Computed values

1. Ti3Pd4Zn2 (C2/m): DFT (r2SCAN) average QTAIM charge of Ti 1.47 e, average QTAIM charge of Pd -1.01 e, average QTAIM charge of Zn -0.18 e
2. Sb3O4F (P21/c): DFT (r2SCAN) average QTAIM charge of Sb 1.99 e, average QTAIM charge of O -1.29 e, average QTAIM charge of F -0.80 e
3. NiPd4Ag (P4/mmm): DFT (r2SCAN) average QTAIM charge of Ni 0.36 e, average QTAIM charge of Pd -0.12 e, average QTAIM charge of Ag 0.13 e
4. RbBiPo₂ (R3̄m, no. 166): r2SCAN+rVV10 average QTAIM charge of Rb 0.75 e, average QTAIM charge of Bi 0.70 e, average QTAIM charge of Po -0.73 e
5. EuIrIn4 (Cmcm): DFT (r2SCAN) average QTAIM charge of Eu 1.30 e, average QTAIM charge of Ir -1.48 e, average QTAIM charge of In 0.05 e
6. K₂LiLuBi₂ (Ibam, no. 72): r2SCAN+rVV10 average QTAIM charge of K 0.75 e, average QTAIM charge of Li 0.87 e, average QTAIM charge of Lu 1.50 e, average QTAIM charge of Bi -1.94 e
7. Y₂AuIn₃ (Pmm2, no. 25): DFT (r2SCAN) average QTAIM charge of Y 1.57 e, average QTAIM charge of Au -1.34 e, average QTAIM charge of In -0.60 e
8. NaGaH₄ (Cmcm, no. 63): DFT (r2SCAN) average QTAIM charge of Na 0.88 e, average QTAIM charge of Ga 1.08 e, average QTAIM charge of H -0.49 e
9. Ag2TeSe2S (Cc): r2SCAN+rVV10 average QTAIM charge of Ag 0.39 e, average QTAIM charge of Te 0.94 e, average QTAIM charge of Se -0.51 e, average QTAIM charge of S -0.69 e
10. C₁₁H₁₃NO₃S (P1̄, no. 2): r2SCAN+rVV10 average QTAIM charge of C 0.15 e, average QTAIM charge of H 0.05 e, average QTAIM charge of O -1.31 e, average QTAIM charge of N -1.40 e, average QTAIM charge of S 3.10 e
11. Ca₃Y₂ScSe₆ (C2/m, no. 12): DFT (r2SCAN) average QTAIM charge of Ca 1.43 e, average QTAIM charge of Y 1.77 e, average QTAIM charge of Sc 1.62 e, average QTAIM charge of Se -1.57 e
12. ScI4 (P-1): r2SCAN+rVV10 average QTAIM charge of Sc 1.79 e, average QTAIM charge of I -0.45 e